{"compound": "Ga-doped polar orthorhombic ZrO2 (Pca2₁) with Ga on 12.5% of cation sites and charge-compensating vacancies on 3.12% of O sites", "system": "(111) film at +2% biaxial strain, one quasi-random Zr28Ga4O62 cell, uniform polarization reversal through the tetragonal structure", "method": "HSE06 on r2SCAN+rVV10 geometries", "remark": "not checked against measurements; the polar phase is strongly distorted; the tetragonal structure is distorted; the reversed state isn't stable", "barrier for reaching the tetragonal structure [meV per formula unit]": 3.6}
{"compound": "polar orthorhombic (Pca21) HfO2 with Y on 12.5% of the cation sites and compensating vacancies on 3.12% of the O sites", "system": "(001) film at +2% biaxial strain, one quasi-random Hf28Y4O62 cell, uniform polarization reversal through the tetragonal structure", "method": "HSE06 on r2SCAN+rVV10 geometries", "remark": "not checked against measurements; the tetragonal structure is distorted; the reversed state isn't stable", "barrier for reaching the tetragonal structure [meV per formula unit]": 31.8}
{"compound": "ZrO2:(Si,Ce) in the polar Pca2₁ phase, on 6.25% and 6.25% of cation sites respectively", "system": "stress-free, one quasi-random Zr28Si2Ce2O64 cell, uniform polarization reversal through the tetragonal structure", "method": "r2SCAN+rVV10", "remark": "not checked against measurements; the reversed state isn't stable", "barrier for reaching the tetragonal structure [meV per formula unit]": 4.8}
{"compound": "Y-doped polar orthorhombic Hf0.5Zr0.5O2 (Pca2₁) with Y on 12.5% of cation sites and charge-compensating vacancies on 3.12% of O sites", "system": "(111) film at +2% biaxial strain, one quasi-random Hf14Zr14Y4O62 cell, uniform polarization reversal through the tetragonal structure", "method": "r2SCAN+rVV10", "remark": "not checked against measurements; the polar phase is strongly distorted; the tetragonal structure is distorted; the reversed state isn't stable", "barrier for reaching the tetragonal structure [meV per formula unit]": 7.5}
{"compound": "Hf0.5Zr0.5O2:(Sc,P) in the polar Pca2₁ phase, on 6.25% and 6.25% of cation sites respectively", "system": "stress-free, one quasi-random Hf14Zr14Sc2P2O64 cell, uniform polarization reversal through the tetragonal structure", "method": "r2SCAN+rVV10", "remark": "not checked against measurements; the tetragonal structure is distorted; the reversed state isn't stable", "barrier for reaching the tetragonal structure [meV per formula unit]": 47.0}
{"compound": "polar orthorhombic (Pca21) HfO2 with Eu on 18.8% of the cation sites and compensating vacancies on 4.69% of the O sites", "system": "stress-free, one quasi-random Hf26Eu6O61 cell, uniform polarization reversal through the tetragonal structure", "method": "r2SCAN+rVV10", "remark": "not checked against measurements; the polar phase is strongly distorted; a more distorted form of the stress-free polar phase is lower; the tetragonal structure is distorted; the reversed state isn't stable", "barrier for reaching the tetragonal structure [meV per formula unit]": 5.6}